First-principles data

Compound & Space group & Method & Calculated band gap [eV] \\
\hline
thallium fluoride & I4_1/amd, tetragonal & DFT-HSE06 & 4.05 \\